Q: What does r2SCAN give for ScHfAs2 [R-3m]?
A: The Im ε_inter at ħω = 0.5 eV is 12, the Im ε_inter at ħω = 0.75 eV is 7.9, the Im ε_inter at ħω = 1 eV is 6.5, the Im ε_inter at ħω = 1.25 eV is 6.4, the Im ε_inter at ħω = 1.5 eV is 6.8 and the Im ε_inter at ħω = 2 eV is 8.6.

Q: What does r2SCAN give for V4GeC2P [P-6m2]?
A: The Im ε_inter at ħω = 0.5 eV is 48, the Im ε_inter at ħω = 0.75 eV is 29, the Im ε_inter at ħω = 1 eV is 35, the Im ε_inter at ħω = 1.25 eV is 37, the Im ε_inter at ħω = 1.5 eV is 30 and the Im ε_inter at ħω = 2 eV is 17.